Simulation summary

WO2Cl2 on Si-terminated tetragonal WSi2(112) with 18.5 preadsorbed W atoms per nm², A = 1.24 nm²; rev-vdW-DF2 (remark: the surface itself rearranges; an adsorbed state may be short-lived; it may split as it lands; the layer is metastable); shortest bond from adsorbate W to surface W: 2.50 Å; shortest bond from adsorbate Cl to surface W: 2.38 Å; shortest bond from adsorbate O to surface W: 1.93 Å; longest W-Cl bond length within the adsorbate: 2.66 Å; longest W-O bond length within the adsorbate: 1.89 Å